DFT results

| Formula | Symmetry | Theory | ΔH_f [eV atom⁻¹] |
|---|---|---|---|
| TiSiC2 | P6_3mc, No. 186 | rMS-RPBEl | -0.12 |
| Cu2ZrCa | P4/mmm, No. 123 | PBEsol | -0.07 |
| Ga4In3P4As3 | R3m, No. 160 | PBEsol | -0.24 |
| ordered Mg0.4Cd0.2Zn0.4O | I-4m2, No. 119 | MS-PBEl | -1.74 |
| AuFr4Br3 | Cmmm, No. 65 | MS0 | -1.50 |
| Fr2K3I2Br3 | C2/m | r2SCAN | -1.93 |
| HgLiRbTe | F-43m, No. 216 | r2SCAN+D3(BJ) | -0.70 |
| CaBa2O3 | Immm, No. 71 | mBEEF | -2.87 |